compound, symmetry, system, method, remark, result
diamond-cubic Ge, #227, "In-vacancy complex, global-minimum configuration found for each charge state", HSE, -, "relaxation volume in charge state -2 with the Fermi level at the valence band maximum -14.4 Å3; Ω_rel for q = -2 with E_F at the conduction-band minimum -30.6 Å3; biaxial strain coefficient of the defect formation energy ((001) plane, tensile positive), lowest value over all orientations, charge state -2, Fermi energy at the valence-band edge 64 meV/%; (dE_f/dε_∥)_max over orientations, (001) biaxial strain, tension positive, q = -2, E_F = E_VBM 95 meV/%; strain sensitivity of the defect formation energy under [110] uniaxial tensile stress, signed minimum over orientations (q = -2, Fermi level at VBM) -51 meV/%; maximum strain derivative of the defect formation energy over orientations, uniaxial tension along [110], charge state -2, Fermi level at the VBM 113 meV/%"
gaseous SbCl(NEtMe), -, name: chloro(ethylmethylamido)antimony, ωB97M-V//ωB97X-D3(BJ), not checked against measurements, EA_ad 1.57 eV
monolayer ZrSe2 on a polar monolayer of α-In2Se3-type Al2Se3, -, "1×1 on 1×1 cells, the polar layer strained to fit, the polar layer's dipole towards ZrSe2, which lies on its fourfold side", optB86b-vdW, "not checked against measurements; rough, as the gap is nearly or fully closed; sensitive to the choice of valence shells", interlayer binding energy 21.78 meV/Å^2; perpendicular distance between facing atomic planes of neighbouring layers 3.090 Å
"hydroxylated α-cristobalite SiO2(101) (single silanols, 4.9 OH/nm²)", -, "band of the C-C stretch of CH bonded to two C and Ru (mixed with the bend of CH bonded to two C and Ru; the higher in wavenumber of 2 such; 2 modes per cell) at the reacting site before the step O-Ru(C5H5)* + H2O + H2O → O-Ru(OH)* + CpH + H2O (earlier: RuCp2 binds at O-H and loses Cp as CpH), lateral cell size 1.6 nm²", GGA-PBEsol, not checked against measurements, IR band intensity per simulation cell (electric field along the surface normal) 0.4 km/mol
defect complex of an oxygen vacancy and an added nitrogen atom near the a-HfO2/a-In2O3 heterointerface, -, at a depth of 1.0 Å in amorphous HfO2 from interface 1, r²SCAN, one site in one model; the defect moves or rebonds away from this site; includes a wider rearrangement of the stack; the same calculation in HSE06 missed its lab check, (+5/+4) charge transition level above the a-In2O3 VBM 0.55 eV; (+4/+2) charge transition level above the a-In2O3 VBM 1.01 eV
the gas-phase protolysis SiHCl2I + HI → SiCl2I2 + H2, -, -, transition-state theory with Eckart tunneling on PW6B95-D3(BJ)//ωB97X-D3(BJ), the same calculation in ωB97M-V missed its lab check on rates, log10(k_∞/cm³ molecule⁻¹ s⁻¹) at 100 °C -37.1; log10(k_∞/cm³ molecule⁻¹ s⁻¹) at 200 °C -32.2; log10(k_∞/cm³ molecule⁻¹ s⁻¹) at 300 °C -28.9; log10(k_∞/cm³ molecule⁻¹ s⁻¹) at 400 °C -26.5
hexagonal La2O3, P-3m1, "N on O's site next to interstitial H, charge -1, spin 1/2, on the O site with 6 La at a mean 2.73 Å, about C3v symmetry, nucleus: La with 7 O at 2.33 to 2.75 Å, 5.87 Å from the atom with the most spin, mean of 3 alike", HSE, "hardly checked against measurements for such a metal; this charge is never the stable one; the orbital term is left out, and may be large; the isotropic part lacks core polarization", ¹³⁹La isotropic hyperfine coupling constant 12.3 MHz; b(¹³⁹La) (A∥ = a_iso + 2b) -0.25 MHz
polar orthorhombic (Pca21) ZrO2 with Ca on 6.25% of the cation sites and Ta on 12.5% of the cation sites, -, "stress-free, one quasi-random Zr26Ta4Ca2O64 cell", HSE, not checked against measurements, mean electronic dielectric constant 4.67
4H-SiC, -, "Ta-for-Si substitution, 4H polytype, charge -1, spin 1, on the quasi-cubic site of Si, about C3v symmetry, nucleus: Si with 4 C at 1.88 to 1.90 Å, 4.54 Å from the atom with the most spin, mean of 3 alike", PBEsol on HSE06 geometries, -, local spin population from Voronoi analysis 0.003 electrons
CoSi2, #225, "cleavage fracture on a (111) plane decorated with Si_Co substitutional defects, fluorite (C1) lattice, Si areal density 2.05 nm⁻², i.e. 1 Si per 4 in-plane primitive cells, charge-neutral supercell, cut between planes spaced 1.53 Å, both fracture surfaces Si-terminated", r²SCAN+rVV10 on r²SCAN geometries, not checked against measurements, rigid ΔW_sep per Si atom (doped minus pure crystal) -0.70 eV; σ_max of the rigid traction–separation curve (estimated at the r²SCAN peak position) 30.8 GPa; relative change in cohesive strength vs. the pure crystal (estimated at the r2SCAN peak-stress separation) -3.3 %
one adsorbed Fe atom on an Ta(100) substrate, -, -, r²SCAN+rVV10, this method missed its lab check on barriers; functionals disagree on its spin, hopping diffusion barrier E_hop along the lowest-barrier direction 1.269 eV
BAs (F-43m) with Si on 3.12% of the As sites (1.1×10²¹ cm⁻³), -, "periodic array of neutral dopants, at the undoped r2SCAN lattice, no spin-orbit coupling", HSE06 on r²SCAN geometries, not checked against measurements, E_VBM − E_F of the pure host at equal hole concentration with a homogeneous compensating background charge 0.392 eV
"(Be, Hf)-codoped w-GaN with Be on 16.7% and Hf on 16.7% of cation sites", -, "0 GPa, one Ga32Be8Hf8N48 quasirandom supercell, lowest of the unconstrained ferroelectric switching paths found, 48 formula units", LDA, not checked against measurements, "energy barrier to polarisation reversal, ΔE_b 74.7 meV per formula unit"
romarchite (SnO), -, Li-for-Sn substitution, DD-RSH-CAM + a hydrogenic model with r²SCAN's band mass, an unsure finite-size correction; the host's gap may be too wide; this method missed its lab check, (0/-) defect level below the bottom of the conduction band 0.45 eV
OsAl, #221, "atomic site-swapping disorder, Bragg–Williams order parameter 0.00, with 1 for perfect order and 0 for complete disorder, initialized ferromagnetically", GGA-PBEsol, "the lattice partly rebuilt itself on relaxing; a cell changed shape, which a film might not allow; relaxed without spin", d_min(Al–Al) 2.50 Å; d_min(Al–Os) 2.34 Å; d_min(Os–Os) 2.44 Å
one additional Cl atom incorporated in an amorphous Al60Ti40 matrix, -, "ensemble average over cells, no zero-point contribution", r²SCAN, "not checked against measurements; a site's energy may be too low, if the glass itself settled; a most stable site has a host atom moved to another place, and a lower one may have been missed; the glass itself settled at a site, which makes this unsure; the chain of hops may not join up in DFT; for H in metallic glasses such barriers are mostly above the measured ones; a learned potential made the glass", energy barrier to diffusion E_diff 2.13 eV
wurtzite AlN, P63mc, "Ge on Al's site next to Mg on Al's site, charge -1, spin 1/2, about C1 symmetry, nucleus: Mg with 4 N at 2.02 to 2.06 Å, part of the defect, 3.24 Å from the atom with the most spin", DD-PBE0 on HSE06 geometries, this charge is never the stable one; the isotropic part lacks core polarization, isotropic HFCC of magnesium-25 0.00 MHz; ²⁵Mg axial hyperfine parameter b (A∥ = a + 2b) -0.06 MHz
amorphous InGaZnO4 with 6.9 OH per nm², -, "band of the Si-O stretch of O bonded to Ga and Si (one mode per cell) at the reacting site before the step O-Si(SiCl3)Cl2* + H2O → O-Si(SiCl3)Cl(OH)* + HCl (earlier: Si2Cl6 binds at O-H and loses Cl as HCl; SiCl3 = trichlorosilyl), 1.2 nm² cell", r²SCAN+rVV10, "such values missed their lab check in r2SCAN+rVV10; one small patch, and a learned potential made the glass", "harmonic frequency 1053 cm^-1; harmonic freq. (deuterated, H → D) 1053 cm^-1"
a-InZnO (In:Zn = 1:3), -, "O atom (bonded to 2 In and 2 Zn at 2.04 to 2.23 Å), no defects, quench #7", r²SCAN, such values missed their lab check; a learned potential made the glass, nuclear quadrupole coupling constant C_Q of ¹⁷O -3.41 MHz; η_Q 0.56
amorphous Ga-Zn oxide (Ga:Zn = 1:5), -, "O atom (bonded to 1 Ga and 3 Zn; 3.65 Å from the defect) at an O vacancy (charge 0; the missing O was bonded to 4 Zn; nearest metals Zn at 1.6 Å, Zn at 1.7 Å, Zn at 1.9 Å, Zn at 2.4 Å and Zn at 3.1 Å)", r²SCAN, not checked against measurements; a learned potential made the glass; with the core hole its sign may differ, "initial-state O 1s core-level binding energy shift relative to the O average in the defect-free film -0.10 eV; ΔE_B(O 1s, initial state) with respect to the same site in the defect-free cell -0.36 eV"
clean Mo(110), -, "O atom (in C14H20HfO; bonded to C and Hf) of reacted Hf(MeCp)2Me(OMe) (rearranged), surface coverage 0.65 nm⁻²", PBEsol ΔSCF on r²SCAN+rVV10 geometries, "its lab check passed, but had no case like this; other products may be lower", "O 1s binding energy (referenced to the Fermi level, calibrated to one measured line) 531.45 eV"
amorphous oxide with a metal composition of In:Ga:Zn = 2:3:1, -, "O atom (bonded to 2 Ga and 1 Zn; 3.09 Å from the defect) at an O vacancy (charge +2; the missing O was bonded to 1 In and 2 Ga; nearest metals Ga at 2.0 Å, In at 2.0 Å, Ga at 3.0 Å, Ga at 3.1 Å and Ga at 3.5 Å)", LAK on r²SCAN geometries, such values missed their lab check; a learned potential made the glass, nuclear quadrupole coupling constant C_Q of ¹⁷O 5.00 MHz
sapphire (Al2O3), -, "interstitial Co, charge +1, spin 1, about S6 symmetry, nucleus: O with 4 Al at 1.85 to 1.98 Å, 4.64 Å from the atom with the most spin, mean of 6 alike", HSE, -, ¹⁷O isotropic hyperfine coupling constant -0.66 MHz; anisotropic ¹⁷O hyperfine coupling constant b (A∥ = a + 2b) -0.17 MHz; ¹⁷O quadrupolar coupling constant C_Q 2.38 MHz; quadrupolar asymmetry parameter η_Q 0.54; local spin population from Voronoi analysis 0.001 electrons; PAW-sphere p spin population of the atom 0.001 electrons
W(CH3)6(g) + 3 HCHO(g) → W(s) + 3 CO(g) + 6 CH4(g), -, -, rev-vdW-DF2, "this method missed its lab check, putting depositions too far uphill", "ΔE_elec of reaction -5.99 eV; reaction free energy ΔG(T = 200 °C, p_i = 1 bar for each gas) -9.14 eV; reaction free energy ΔG(T = 300 °C, p_i = 1 bar for each gas) -9.77 eV; reaction free energy ΔG(T = 400 °C, p_i = 1 bar for each gas) -10.38 eV"
product complex of the gas-phase abstraction Ti(CH3)2Cp2 + O → Ti(CH2)(CH3)Cp2 + OH, -, in the S = 1 spin state, PBE0-D3(BJ)//ωB97X-D3(BJ), not checked against measurements, ΔH_298 with respect to the isolated reactants -53.6 kJ mol⁻¹
unfunctionalized TiC(100), -, "ordered monolayer of the carboxylic acid C5H10O2 (R-COOH → RCOO* + ½ H2, R = butyl), areal density 4.29 nm⁻², 2-molecule supercell", optB88-vdW on rev-vdW-DF2 geometries, not checked against measurements; noisy by about 0.05 eV, work function of the bare surface 4.70 eV
amorphous In-Ga oxide (In:Ga = 1:5), -, "O atom (neighbours Ga at 1.94 Å (which has 5 O), Ga at 1.95 Å (5 O), In at 2.19 Å (6 O), In at 2.41 Å (5 O)), defect-free, quenched sample 1, 1 eV broadening, energy scale calibrated to ZnO's measured peak", r²SCAN with a full core hole, not checked against measurements; a learned potential made the glass, maximum cross-section σ_max of the 1st of 3 O K-edge absorption peaks 1.23 Mb; σ_abs at O K-edge peak 2 of 3 0.62 Mb; O K-edge XANES peak cross-section (peak 3 of 3) 0.92 Mb
isolated In adatom on θ-TaN (0001) whose next N sites are all taken by NH, -, -, RPBE, the same calculation in r2SCAN+rVV10 missed its lab check on barriers; an idealized termination, hopping diffusion barrier E_hop along the lowest-barrier direction 0.074 eV
vitreous CaMgSi2O6, -, "one H2 molecule, guest in the most stable position of one cell, its centre 2.56 Å from the nearest atom of the empty glass, nearest guest–host pair H–O at 2.37 Å", rev-vdW-DF2 on r²SCAN+rVV10 geometries, not checked against measurements; a learned potential made the glass, "binding energy of the dissolved species in the host (free gas as zero, negative if bound) 0.01 eV"
amorphous oxide with a metal composition of In:Ga:Zn = 3:2:1, -, "O atom (neighbours Ga at 1.84 Å (which has 5 O), Ga at 1.87 Å (5 O), Zn at 1.94 Å (5 O); 2.4 Å from the defect) at interstitial H (charge -1; as H on metal; nearest metals In at 1.8 Å, Ga at 2.5 Å, Zn at 2.7 Å, In at 3.0 Å and Ga at 3.1 Å)", r²SCAN, such values missed their lab check; a learned potential made the glass; usually not the lowest form at this charge, nuclear quadrupole coupling constant C_Q of ¹⁷O 5.27 MHz; η_Q 0.43
α-quartz GeO2, P3121, "Al on Ge's site next to a vacancy of O, in its lowest form at each charge", HSE, not checked against measurements, relaxation volume in charge state 0 3.3 Å3
reaction Rh(CH2CHCH2)(CO)2* + O* → Rh(CH2CHCH2)(CO)* + CO2* on Rh(211) precovered with 7.5 O per nm², -, simulation cell of 1.07 nm² in the surface plane, harmonic transition-state theory on optB88-vdW//rev-vdW-DF2, "the same calculation in rev-vdW-DF2 missed its lab check on clean surfaces' barriers; the layer rearranges into a higher form than its reference, and a lower one may exist; the barrier may be too low, as DFT didn't follow the whole path; DFT didn't follow the whole path; may be too fast, as any rise to the separated fragments isn't counted", "log10 of the forward rate constant in s⁻¹ at 200 °C, per site at unit coverages -1.0; log10 of the forward rate constant in s⁻¹ at 300 °C, per site at unit coverages 1.5; log10 of the forward rate constant in s⁻¹ at 400 °C, per site at unit coverages 3.2"